Formula & Space group & Case & Theory & Remark & Result \\
\hline
ordered Hf$_{0.5}$Zr$_{0.5}$O$_2$ & No. 7 & Y-H pair ($\mathrm{Y_{Hf}}$–$\mathrm{H_{i}}$), polar orthorhombic phase, Hf and Zr in alternate (001) planes, charge -1, spin 1/2, about C1 symmetry, nucleus: Zr with 7 O at 2.03 to 2.30 Å, 3.55 Å from the atom with the most spin & HSE06 & hardly checked against measurements for such a metal; this charge is never the stable one; the orbital term is left out, and may be large; the isotropic part lacks core polarization & axial ⁹¹Zr hyperfine coupling b (A∥ = a + 2b) -0.71 MHz \\
monoclinic ordered In$_{0.125}$Al$_{0.875}$N & No. 8 & substitutional Mg on the Al site ($\mathrm{Mg_{Al}}$), ordered compound, not a random alloy, Wyckoff site 2a, 4 × N at d$_{avg}$ = 1.91 Å & DD-RSH-CAM & - & distance from the Mg atom to its nearest neighbour, N (charge +1) 2.00 Å; displacement of the Mg atom from the lattice site (charge +1) 0.09 Å \\
a-InZnO (In:Zn = 2:1) & - & O atom (bonded to 3 In and 1 Zn; 2.80 Å from the defect) at an O vacancy (charge +2; the missing O was bonded to 3 In; nearest metals In at 2.0 Å, In at 2.5 Å, In at 3.4 Å, In at 3.5 Å and In at 3.7 Å) & LAK on r2SCAN geometries & such values missed their lab check; a learned potential made the glass & quadrupole coupling C_Q of ¹⁷O 2.28 MHz \\
a-InZnO (In:Zn = 1:2) & - & O atom (of a hydroxyl; neighbours Zn at 1.95 Å (which has 4 O), Zn at 1.99 Å (4 O), Zn at 2.04 Å (4 O); H at 1.030 Å; 1.03 Å from the defect) at interstitial H (charge +1; as a hydroxyl; nearest metals Zn at 2.4 Å, Zn at 2.6 Å, Zn at 2.6 Å, Zn at 2.6 Å and Zn at 2.7 Å), 1 eV smearing, energy calibration from the experimental ZnO peak position & LAK with a full core hole on r2SCAN geometries & such values missed their lab check; a learned potential made the glass; the structure isn't a minimum in HSE06 & onset of the O K-edge absorption (where the cross-section reaches 0.25 Mb) 533.44 eV; centroid of the O K-edge absorption (over 528 to 548 eV) 539.90 eV; peak energy of the O K-edge absorption (1st of 3 peaks) 535.6 eV; peak energy of the O K-edge absorption (2nd of 3 peaks) 540.2 eV; peak energy of the O K-edge absorption (3rd of 3 peaks) 543.3 eV \\
Si & - & Au-Cr pair ($\mathrm{Au_{Si}}$–$\mathrm{Cr_{i}}$), charge 0, spin 3/2, about C3v symmetry, nucleus: Si with 4 Si at 2.32 to 2.35 Å, 4.83 Å from the atom with the most spin, mean of 3 alike & PBEsol on HSE06 geometries & may be spin-contaminated; sensitive to the k-mesh & net spin on the atom (in its Voronoi cell) 0.024 electrons \\
amorphous Ga-Zn oxide (Ga:Zn = 5:1) & - & H atom (neighbours Ga at 1.61 Å (which has 3 O), Ga at 2.03 Å (4 O); nearest O at 2.61 and 2.63 Å) at an O vacancy holding one H (charge 0; as H on metal; the missing O was bonded to 3 Ga; nearest metals Ga at 2.0 Å, Ga at 2.0 Å, Ga at 2.1 Å, Ga at 3.2 Å and Ga at 3.4 Å) & LAK on r2SCAN geometries & a learned potential made the glass; it may ionize in a larger cell; this form is never the stable one in HSE06 & net s spin on the atom (in its PAW sphere) 0.006 electrons \\
c-BN & - & Be-C pair ($\mathrm{Be_{B}}$–$\mathrm{C_{N}}$), charge -1, spin 1/2, about C3v symmetry, nucleus: B with 4 N at 1.56 to 1.57 Å, 2.85 Å from the atom with the most spin, mean of 3 alike & DD-PBE0 on HSE06 geometries & - & isotropic ¹¹B hyperfine coupling a -1.62 MHz; axial ¹¹B hyperfine coupling b (A∥ = a + 2b) 0.82 MHz; quadrupole coupling eQVzz/h of ¹¹B -0.11 MHz; net spin on the atom (in its Voronoi cell) -0.001 electrons \\
diamond (C) & - & substitutional Nb atom ($\mathrm{Nb_{C}}$), total magnetic moment 1 μB for q = 0 and 2 μB for q = -1 & DD-r2SCAN & - & transition level above valence band (0/-1) 3.75 eV; transition level below conduction band (0/-1) 1.84 eV \\
reaction HCl* → Cl* + H* on Ru/Si-terminated CsCl-type RuSi(110) precovered with 3.1 Cl per nm² & - & surface cell area 0.97 nm² & harmonic transition-state theory on optB88-vdW//rev-vdW-DF2 & the same calculation in rev-vdW-DF2 missed its lab check on clean surfaces' barriers & log10 of the backward rate constant in s⁻¹ (300 °C, per site at unit coverages) 4.9 \\
amorphous InGaZnO_x (In/Ga/Zn molar ratio 1/4/1) & - & Ga atom (bonded to 4 O; 2.80 Å from the defect) at an O vacancy (charge 0; the missing O was bonded to 1 In, 2 Ga and 1 Zn; nearest metals Ga at 1.5 Å, Zn at 1.8 Å, In at 2.3 Å, Ga at 2.8 Å and Zn at 3.1 Å) & LAK on r2SCAN geometries & such values missed their lab check; a learned potential made the glass; the sign means little, as η is near 1 & quadrupole coupling C_Q of ⁷¹Ga 13.9 MHz \\
free-standing (101) slab of tetragonal (P42/nmc) ZrO$_2$ with 6 cation layers & - & indexing cell 3.6 × 3.6 × 5.2 Å, 1×2 surface supercell, bare faces, 2 La-for-Zr and 1 O vacancy per 91 Å² cell, centrally placed dopants & r2SCAN+rVV10 & not checked against measurements; the doped film is only metastable & mean effective coordination number of La 7.75; mean bond length of La 2.423 Å; mean Bader charge of La 2.15 e; shortest distance from La to La 3.65 Å; shortest distance from La to O vacancy 4.26 Å; mean change in the bond vectors far from the dopants 0.11 Å \\
reaction Mo(CH$_3$)Cl$_4$* + H* → MoCl$_4$* + CH$_4$* on the Mo(111) surface & - & - & harmonic transition-state theory on rev-vdW-DF2 & this method missed its lab check on barriers; the path may rise further; a lower minimum lies just before the saddle; only an estimate, as no saddle converged; further bonds break past the saddle & log10 of the forward rate constant in s⁻¹ (200 °C, per site at unit coverages) 10.5; log10 of the forward rate constant in s⁻¹ (300 °C, per site at unit coverages) 11.6; log10 of the forward rate constant in s⁻¹ (400 °C, per site at unit coverages) 11.9 \\
interstitial N at the coincidence interface of Si-terminated CoSi2(111) with two sheets of graphene & - & solute coverage of one atom per 1.10 nm², surface unit cells matched 3:7, relative rotation 10.9°, 0.1% and 0.1% strain on graphene & RPBE+D4 & the same calculation in r2SCAN missed its lab check; an idealized interface, with no sites tried inside the graphene & Rice-Wang change in the work of separation per solute atom (negative if embrittling) (solute on the graphene fracture surface) 5.01 eV \\
a-GaZnO (Ga:Zn = 1:5) & - & O atom (neighbours Ga at 1.90 Å (which has 4 O), Ga at 2.02 Å (5 O), Zn at 2.06 Å (4 O), Zn at 2.12 Å (4 O); 3.36 Å from the defect) at an O vacancy (charge +2; the missing O was bonded to 1 Ga and 2 Zn; nearest metals Zn at 1.8 Å, Zn at 1.8 Å, Ga at 2.9 Å, Zn at 3.1 Å and Zn at 3.5 Å), 1 eV smearing, energy calibration from the experimental ZnO peak position & LAK with a full core hole on r2SCAN geometries & not checked against measurements; a learned potential made the glass & peak cross-section of the O K-edge absorption (1st of 3 peaks) 1.05 Mb; peak cross-section of the O K-edge absorption (2nd of 3 peaks) 0.81 Mb; peak cross-section of the O K-edge absorption (3rd of 3 peaks) 0.78 Mb \\
NiAl (CsCl prototype), Σ5 (210)[001] symmetric tilt GB, W on Al site & - & most favorable segregation site, 1 solute per 0.73 nm² & r²SCAN & - & shortest W-Ni distance from the solute 2.50 Å; shortest W-Al distance from the solute 2.81 Å; Bader charge of the W solute -0.12 e; Voronoi volume of the W solute 13.9 Å³ \\
amorphous In-Ga-Zn oxide (In:Ga:Zn = 1:3:6) & - & O atom (bonded to 1 Ga and 2 Zn; 3.47 Å from the defect) at an O vacancy with one H 4.0 Å away (charge -1; as H on metal; the missing O was bonded to 2 Ga and 2 Zn; the metals nearest to the vacant site are Ga at 1.3 Å, Zn at 1.8 Å, Zn at 2.0 Å, Zn at 3.1 Å and Ga at 3.6 Å) & LAK on r2SCAN geometries & such values missed their lab check; a learned potential made the glass; metals trap two of the electrons, and in HSE06 such forms are almost never as stable as charge +1; includes a lasting rearrangement of the glass; the sign means little, as η is near 1 & quadrupole coupling C_Q of ¹⁷O 3.52 MHz \\